Calculated properties

With HSE06, we obtain for an oxygen vacancy complexed with gallium-site lithium (VO–LiGa) in beta-Ga2O3 (charge +1, spin 1/2, on the Ga site with 4 O at a mean 1.84 Å and the O site with 3 Ga at a mean 1.91 Å, about C1 symmetry, nucleus: O with 1 Li at 1.87 Å and 2 Ga at 1.89 to 2.03 Å, with the most spin) a p-orbital spin population in the atom's PAW sphere of 0.668 electrons.